{"compound": "diffusion of the N vacancy along the Σ11 (113)[1-10] symmetric tilt grain boundary in rock-salt TiN", "method": "DFT (r2SCAN)", "remark": "not checked against measurements", "point-defect segregation energy from bulk TiN (negative if exothermic) [eV]": 0.10}